crystal; space group; system; functional; remark; result
ZrAl2SrO6; R32, No. 155; -; optB88-vdW; -; computed E_g^dir 3.482 eV
Ga2In4P5As; P3m1, No. 156; -; GGA-PBEsol; doubtful: the gap is so narrow that the bands may be crossed or inverted; computed E_g^dir 0.104 eV
CO2; P42/mnm, No. 136; at 1.5 GPa; HSE06+D3; -; computed bandgap 8.40 eV
Mo2VSi3C6; P3m1, No. 156; -; MACE-MPA-0 (machine-learned potential); -; mean atomic volume 11.2 Å3/atom